DFT results

tetragonal BeCdSi2P4 (space group I-4, No. 82) by G₀W₀@r2SCAN (with r2SCAN's spin-orbit coupling added) => computed direct QP gap (G₀W₀+SOC) 2.23 eV, computed energy difference between the lowest direct and fundamental quasiparticle gaps (G₀W₀ including spin–orbit coupling) 0.00 eV
tetragonal Ga2GeTe (space group I-42d, No. 122) by G₀W₀@r2SCAN (with r2SCAN's spin-orbit coupling added) => computed direct QP gap (G₀W₀+SOC) 1.01 eV, computed energy difference between the lowest direct and fundamental quasiparticle gaps (G₀W₀ including spin–orbit coupling) 0.00 eV
epsilon-Bi2O3 (space group Pccn, No. 56) by G₀W₀@r2SCAN (with r2SCAN's spin-orbit coupling added) => computed direct QP gap (G₀W₀+SOC) 3.54 eV, computed energy difference between the lowest direct and fundamental quasiparticle gaps (G₀W₀ including spin–orbit coupling) 0.00 eV
CdGa2SnN4 (space group I-42m) by G₀W₀@r2SCAN (with r2SCAN's spin-orbit coupling added) => computed direct QP gap (G₀W₀+SOC) 1.34 eV, computed energy difference between the lowest direct and fundamental quasiparticle gaps (G₀W₀ including spin–orbit coupling) 0.00 eV
monoclinic Bi3SbS6 (space group P2_1/m, No. 11) by G₀W₀@r2SCAN (with r2SCAN's spin-orbit coupling added) => computed direct QP gap (G₀W₀+SOC) 1.40 eV, computed energy difference between the lowest direct and fundamental quasiparticle gaps (G₀W₀ including spin–orbit coupling) 0.10 eV
rhombohedral ScSbTe3 (space group R3m, No. 160) by G₀W₀@r2SCAN (with r2SCAN's spin-orbit coupling added) => computed direct QP gap (G₀W₀+SOC) 0.50 eV, computed energy difference between the lowest direct and fundamental quasiparticle gaps (G₀W₀ including spin–orbit coupling) 0.00 eV
ilmenite-type LiNbO3 by G₀W₀@r2SCAN (with r2SCAN's spin-orbit coupling added) => computed direct QP gap (G₀W₀+SOC) 6.03 eV, computed energy difference between the lowest direct and fundamental quasiparticle gaps (G₀W₀ including spin–orbit coupling) 0.00 eV
hexagonal CdS (space group P6_3mc, No. 186) by G₀W₀@r2SCAN (with r2SCAN's spin-orbit coupling added) => computed direct QP gap (G₀W₀+SOC) 2.38 eV, computed energy difference between the lowest direct and fundamental quasiparticle gaps (G₀W₀ including spin–orbit coupling) 0.00 eV
Al2TeS2 (space group I41md) by G₀W₀@r2SCAN (with r2SCAN's spin-orbit coupling added) => computed direct QP gap (G₀W₀+SOC) 4.23 eV, computed energy difference between the lowest direct and fundamental quasiparticle gaps (G₀W₀ including spin–orbit coupling) 0.09 eV
cubic MoSCl (space group F-43m, No. 216) by G₀W₀@r2SCAN (with r2SCAN's spin-orbit coupling added) => computed direct QP gap (G₀W₀+SOC) 1.78 eV, computed energy difference between the lowest direct and fundamental quasiparticle gaps (G₀W₀ including spin–orbit coupling) 0.00 eV
rhombohedral Ca6N2Te3 (space group R-3c, No. 167) by G₀W₀@r2SCAN (with r2SCAN's spin-orbit coupling added) => computed direct QP gap (G₀W₀+SOC) 3.29 eV, computed energy difference between the lowest direct and fundamental quasiparticle gaps (G₀W₀ including spin–orbit coupling) 0.00 eV
Li2CaSiSe4 (space group I-42m) by G₀W₀@r2SCAN (with r2SCAN's spin-orbit coupling added) => computed direct QP gap (G₀W₀+SOC) 3.60 eV, computed energy difference between the lowest direct and fundamental quasiparticle gaps (G₀W₀ including spin–orbit coupling) 0.00 eV
tetragonal PbO by G₀W₀@r2SCAN (with r2SCAN's spin-orbit coupling added) => computed direct QP gap (G₀W₀+SOC) 3.34 eV, computed energy difference between the lowest direct and fundamental quasiparticle gaps (G₀W₀ including spin–orbit coupling) 1.14 eV
La4Se7S (space group P1) by G₀W₀@r2SCAN (with r2SCAN's spin-orbit coupling added) => computed direct QP gap (G₀W₀+SOC) 1.54 eV, computed energy difference between the lowest direct and fundamental quasiparticle gaps (G₀W₀ including spin–orbit coupling) 0.77 eV
monoclinic MgZn2Se3 (space group Cc, No. 9) by G₀W₀@r2SCAN (with r2SCAN's spin-orbit coupling added) => computed direct QP gap (G₀W₀+SOC) 3.15 eV, computed energy difference between the lowest direct and fundamental quasiparticle gaps (G₀W₀ including spin–orbit coupling) 0.00 eV
Mg2HgTe3 (space group Cmc21) by G₀W₀@r2SCAN (with r2SCAN's spin-orbit coupling added) => computed direct QP gap (G₀W₀+SOC) 2.32 eV, computed energy difference between the lowest direct and fundamental quasiparticle gaps (G₀W₀ including spin–orbit coupling) 0.00 eV
orthorhombic HgZn3Se4 (space group Pmn2_1, No. 31) by G₀W₀@r2SCAN (with r2SCAN's spin-orbit coupling added) => computed direct QP gap (G₀W₀+SOC) 1.79 eV, computed energy difference between the lowest direct and fundamental quasiparticle gaps (G₀W₀ including spin–orbit coupling) 0.00 eV
monoclinic Ag2CdSiTeS3 (space group Cm, No. 8) by G₀W₀@r2SCAN (with r2SCAN's spin-orbit coupling added) => computed direct QP gap (G₀W₀+SOC) 1.84 eV, computed energy difference between the lowest direct and fundamental quasiparticle gaps (G₀W₀ including spin–orbit coupling) 0.18 eV
monoclinic AsTeSe (space group C2/m, No. 12) by G₀W₀@r2SCAN (with r2SCAN's spin-orbit coupling added) => computed direct QP gap (G₀W₀+SOC) 0.54 eV, computed energy difference between the lowest direct and fundamental quasiparticle gaps (G₀W₀ including spin–orbit coupling) 0.00 eV
tetragonal Ga2TeS2 (space group I4_1md, No. 109) by G₀W₀@r2SCAN (with r2SCAN's spin-orbit coupling added) => computed direct QP gap (G₀W₀+SOC) 3.48 eV, computed energy difference between the lowest direct and fundamental quasiparticle gaps (G₀W₀ including spin–orbit coupling) 0.08 eV
Ba3(BO3)P (space group P63/mmc) by G₀W₀@r2SCAN (with r2SCAN's spin-orbit coupling added) => computed direct QP gap (G₀W₀+SOC) 3.04 eV, computed energy difference between the lowest direct and fundamental quasiparticle gaps (G₀W₀ including spin–orbit coupling) 0.15 eV
orthorhombic YInTe3 (space group Ama2, No. 40) by G₀W₀@r2SCAN (with r2SCAN's spin-orbit coupling added) => computed direct QP gap (G₀W₀+SOC) 1.69 eV, computed energy difference between the lowest direct and fundamental quasiparticle gaps (G₀W₀ including spin–orbit coupling) 0.09 eV
AgSbBr4 (space group C2/c) by G₀W₀@r2SCAN (with r2SCAN's spin-orbit coupling added) => computed direct QP gap (G₀W₀+SOC) 3.24 eV, computed energy difference between the lowest direct and fundamental quasiparticle gaps (G₀W₀ including spin–orbit coupling) 0.13 eV
forsterite (Mg2SiO4) by G₀W₀@r2SCAN => computed direct QP gap (G₀W₀+SOC) 8.40 eV, computed energy difference between the lowest direct and fundamental quasiparticle gaps (G₀W₀ including spin–orbit coupling) 0.00 eV
monoclinic CdC6H6O6N2·5H2O (space group C2/c, No. 15) by G₀W₀@r2SCAN (with r2SCAN's spin-orbit coupling added) => computed direct QP gap (G₀W₀+SOC) 7.23 eV, computed energy difference between the lowest direct and fundamental quasiparticle gaps (G₀W₀ including spin–orbit coupling) 0.00 eV
orthorhombic BaGaF5 (space group P2_12_12_1, No. 19) by G₀W₀@r2SCAN (with r2SCAN's spin-orbit coupling added) => computed direct QP gap (G₀W₀+SOC) 10.71 eV, computed energy difference between the lowest direct and fundamental quasiparticle gaps (G₀W₀ including spin–orbit coupling) 0.00 eV
double perovskite Ca3WO6 by G₀W₀@r2SCAN (with r2SCAN's spin-orbit coupling added) => computed direct QP gap (G₀W₀+SOC) 5.45 eV, computed energy difference between the lowest direct and fundamental quasiparticle gaps (G₀W₀ including spin–orbit coupling) 0.21 eV
rhombohedral AlSiSe (space group R-3m, No. 166) by G₀W₀@r2SCAN (with r2SCAN's spin-orbit coupling added) => computed direct QP gap (G₀W₀+SOC) 2.86 eV, computed energy difference between the lowest direct and fundamental quasiparticle gaps (G₀W₀ including spin–orbit coupling) 0.66 eV
wurtzite InAs (space group P6_3mc, No. 186) by G₀W₀@r2SCAN (with r2SCAN's spin-orbit coupling added) => computed direct QP gap (G₀W₀+SOC) 0.52 eV, computed energy difference between the lowest direct and fundamental quasiparticle gaps (G₀W₀ including spin–orbit coupling) 0.00 eV
tetragonal ZnGa2GeN4 (space group I-42m, No. 121) by G₀W₀@r2SCAN (with r2SCAN's spin-orbit coupling added) => computed direct QP gap (G₀W₀+SOC) 3.24 eV, computed energy difference between the lowest direct and fundamental quasiparticle gaps (G₀W₀ including spin–orbit coupling) 0.00 eV
monoclinic Ca2Ti3O8 (space group C2/m, No. 12) by G₀W₀@r2SCAN => computed direct QP gap (G₀W₀+SOC) 5.07 eV, computed energy difference between the lowest direct and fundamental quasiparticle gaps (G₀W₀ including spin–orbit coupling) 0.18 eV
tetragonal CaCdSe2 (space group P-4m2, No. 115) by G₀W₀@r2SCAN (with r2SCAN's spin-orbit coupling added) => computed direct QP gap (G₀W₀+SOC) 3.08 eV, computed energy difference between the lowest direct and fundamental quasiparticle gaps (G₀W₀ including spin–orbit coupling) 0.04 eV